Calculated properties

compound & space group & theory & result \\
\hline
YScRuRh & F-43m & r2SCAN & volume-normalized absorption cross section of a small nanosphere in water (400–700 nm) 20 μm²/μm³; volume-normalized absorption cross section of a small nanosphere in water (700–1350 nm) 6.3 μm²/μm³ \\
KNa3Cu2As2 & Pm & r2SCAN shifted to the HSE06 gap & static refractive index n(0) 2.77; optical permittivity ε_opt 7.68; index of refraction at 589 nm 3.88; Δn(λ → ∞) 0.681; refractive-index anisotropy at 589 nm 2.602; lowest photon energy with direct absorption coefficient α_dir ≥ 1 μm⁻¹ 1.73 eV \\